First-principles data

Within HSE06, aluminum nitride (AlN) (F-43m) (+1.5% uniaxial strain along [111], other dimensions held) is found to have a calculated band-gap energy of 4.57 eV. Experiment gives unstrained AlN (zinc blende, F-43m) a band gap of 5.34 eV (indirect).